Simulation summary

HSE06 on r2SCAN geometries run on amorphous ternary oxide containing indium and zinc in a mole ratio of 1 to 3, Zn atom (bonded to 4 O; 2.88 Å from the defect) at interstitial H (charge -1; as H on metal; nearest metals Zn at 1.7 Å, Zn at 1.7 Å, Zn at 2.9 Å, In at 2.9 Å and Zn at 3.1 Å) (remark: such values missed their lab check; a learned potential made the glass; usually not the lowest form at this charge) finished: C_Q (e²qQ/h) of ⁶⁷Zn = -20.3 MHz
RPBE on rescaled r2SCAN geometries run on AlNi (Pm-3m), C_Ni–C_Ni pair (both C atoms off-center), CsCl type structure, 108-site supercell (remark: not checked against measurements; the lone C has another site of nearly the same energy; may include binding to the vacancy beside C; the two sharing one site, which wasn't tried, may be lower) finished: E_b of the most stable configuration found (E_b > 0 for attraction) = 1.400 eV